DFT results

1. gas-phase transition state en route from WOF4 and BH3 to the addition product WH(BH2O)F4, step 1 of the 2-step singlet mechanism: ωB97X-D3(BJ) magnitude of the imaginary frequency 159 cm-1, total Hirshfeld charge on the first reactant's atoms 0.16 e
2. the transition state of the gas-phase reaction HCl + Si(OSiH3)3 → H + SiCl(OSiH3)3, doublet path; second reactant: a molecular model of an E′ centre, which is a threefold Si with an unpaired electron; surface modeled: silica: ωB97X-D3(BJ) magnitude of the imaginary frequency 404 cm-1, H-Si distance (additional bond between the two reactants) 3.87 Å, H-Si Mayer bond order (additional bond between the two reactants) 0.13, total Hirshfeld charge on the first reactant's atoms -0.04 e, net spin population on the first reactant's atoms 0.49
3. saddle point of the gas-phase WCl5 + (CH3)3CNH2 → W((CH3)3CNH)Cl4 + HCl protolysis step, along the doublet reaction coordinate: ωB97X-D3(BJ) magnitude of the imaginary frequency 511 cm-1, total Hirshfeld charge on the first reactant's atoms -0.10 e, net spin population on the first reactant's atoms 0.99
4. transition state of the gas-phase reaction HfCp2Cl2 + SiH3OH → Hf(OSiH3)Cp2Cl + HCl, singlet path; second reactant: a molecular model of a lone silanol, in its smallest model; surface modeled: silica: ωB97X-D3(BJ) magnitude of the imaginary frequency 130 cm-1, total Hirshfeld charge on the first reactant's atoms 0.02 e
5. transition state of the gas-phase reaction HfCpCl3 + SiH3NHSiH3 → Hf(N(SiH3)2)CpCl2 + HCl, singlet path; second reactant: a molecular model of an imide bridge; surface modeled: silicon nitride: ωB97X-D3(BJ) magnitude of the imaginary frequency 152 cm-1, Hf-Si distance (additional bond between the two reactants) 3.11 Å, Hf-Si Mayer bond order (additional bond between the two reactants) 0.12, total Hirshfeld charge on the first reactant's atoms 0.08 e
6. transition state of the gas-phase abstraction reaction between RhCl(CO)2 and CH3 to give Rh(CO)2 and CH3Cl, along the doublet reaction coordinate: ωB97X-D3(BJ) magnitude of the imaginary frequency 678 cm-1, Rh-C distance (additional bond between the two reactants) 2.41 Å, Rh-C Mayer bond order (additional bond between the two reactants) 0.32, total Hirshfeld charge on the first reactant's atoms -0.11 e, net spin population on the first reactant's atoms 0.79
7. the transition state of the gas-phase reaction Al(CH3CH(CH3)O)(CH3)2 + HOSiH2OSiH2OH → Al(OSiH2OSiH2OH)(CH3CH(CH3)O)(CH3) + CH4, singlet path; second reactant: a molecular model of a pair of neighbouring silanols; surface modeled: silica: ωB97X-D3(BJ) magnitude of the imaginary frequency 1266 cm-1, Al-H distance (additional bond between the two reactants) 1.81 Å, Al-H Mayer bond order (additional bond between the two reactants) 0.17, total Hirshfeld charge on the first reactant's atoms 0.11 e
8. gas-phase TS connecting the reactants Al(CH3)3 and SiF(OSiH3)3 with the products Al(CH3)2F and Si(CH3)(OSiH3)3, singlet path; second reactant: a molecular model of a fluoride; surface modeled: silica: ωB97X-D3(BJ) magnitude of the imaginary frequency 89 cm-1, Al-Si distance (additional bond between the two reactants) 2.78 Å, Al-Si Mayer bond order (additional bond between the two reactants) 0.13, total Hirshfeld charge on the first reactant's atoms 0.08 e
9. transition state of the gas-phase reaction MoO2Br2 + Si(OH)(CH3)(OSiH3)2 → MoO(OSi(CH3)(OSiH3)2)(OH)Br2, singlet path; second reactant: a molecular model of a silanol beside a methyl; surface modeled: a low-k organosilicate: ωB97X-D3(BJ) magnitude of the imaginary frequency 1352 cm-1, total Hirshfeld charge on the first reactant's atoms 0.07 e
10. TS for the gas-phase reaction of MoO2Br2 with cyclo[CH2SiH2CH2SiH2] to give MoO2(CH2SiH2CH2SiH2Br)Br, singlet path; second reactant: a molecular model of a carbosilane ring of two Si; surface modeled: a low-k organosilicate: ωB97X-D3(BJ) magnitude of the imaginary frequency 206 cm-1, Mo-Si distance (additional bond between the two reactants) 3.00 Å, Mo-Si Mayer bond order (additional bond between the two reactants) 0.15, total Hirshfeld charge on the first reactant's atoms -0.14 e
11. transition state of the gas-phase abstraction Rh(cod)Cp + H → Rh(cyclo[CH2CH2CHCHCH2CHCHCH])Cp + H2, doublet path; cod: 1,5-cyclooctadiene: ωB97X-D3(BJ) magnitude of the imaginary frequency 1335 cm-1, total Hirshfeld charge on the first reactant's atoms 0.05 e, net spin population on the first reactant's atoms 0.52
12. TS for the gas-phase reaction of H2O with cyclo[OSiH2OSiH2] to give HOSiH2OSiH2OH, singlet path; second reactant: a molecular model of a siloxane ring of two Si; surface modeled: silica: ωB97X-D3(BJ) magnitude of the imaginary frequency 584 cm-1, total Hirshfeld charge on the first reactant's atoms 0.20 e
13. gas-phase ligand-exchange TS for RhCl(PF3)2 + Al(CH3)3 → Rh(CH3)(PF3)2 + Al(CH3)2Cl, step 1 of the 2-step singlet mechanism: ωB97X-D3(BJ) magnitude of the imaginary frequency 44 cm-1, Rh-Al distance (additional bond between the two reactants) 2.42 Å, Rh-Al Mayer bond order (additional bond between the two reactants) 0.52, total Hirshfeld charge on the first reactant's atoms 0.02 e
14. transition state of the gas-phase ligand exchange Ni(CH2CHCH2)Cp + AlH3 → NiHCp + AlH2(CH2CHCH2), step 1 of the 2-step singlet mechanism: ωB97X-D3(BJ) (remark: spin-contaminated) magnitude of the imaginary frequency 284 cm-1, Ni-Al distance (additional bond between the two reactants) 2.63 Å, Ni-Al Mayer bond order (additional bond between the two reactants) 0.24, total Hirshfeld charge on the first reactant's atoms 0.23 e, magnitude of the net spin population on the first reactant's atoms 0.02
15. the transition state of the gas-phase protolysis Ir(C2H4)2Cp + N2H4 → Ir(NH2NH)(C2H4)2 + CpH, singlet path: ωB97X-D3(BJ) magnitude of the imaginary frequency 596 cm-1, total Hirshfeld charge on the first reactant's atoms 0.06 e
16. the transition state of the gas-phase reaction MoO2Br2 + SiH(NH2)3 → MoH(O)(OSi(NH2)3)Br2, singlet path; second reactant: a molecular model of a hydride on nitride; surface modeled: silicon nitride: ωB97X-V (remark: another of the model's groups binds in the highest saddle, which may lie too low) magnitude of the imaginary frequency 220 cm-1, Mo-N distance (additional bond between the two reactants) 2.58 Å, Mo-N Mayer bond order (additional bond between the two reactants) 0.23, Mo-Si distance (additional bond between the two reactants) 2.70 Å, Mo-Si Mayer bond order (additional bond between the two reactants) 0.30, total Hirshfeld charge on the first reactant's atoms -0.25 e